First-principles data

melt-quenched amorphous B0.53Mg0.47O0.74N0.35 by r2SCAN+rVV10 (remark: a learned potential made the glass) => average bond distance 1.804 Å, E_form -2.16 eV per atom
melt-quenched amorphous SiSrBOxNy (Si:Sr:B = 67:24:9, O:N = 80:20) by r2SCAN+rVV10 (remark: a learned potential made the glass) => average bond distance 1.976 Å, E_form -2.62 eV per atom
amorphous Mg45Si39B16 oxynitride with 44% N by r2SCAN+rVV10 (remark: a learned potential made the glass) => average bond distance 1.843 Å, E_form -2.08 eV per atom
melt-quenched amorphous N39B38Si23 (2.473 g/cm3) by r2SCAN+rVV10 (remark: a learned potential made the glass) => average bond distance 1.700 Å, E_form -0.597 eV per atom, pressure P 2.2 GPa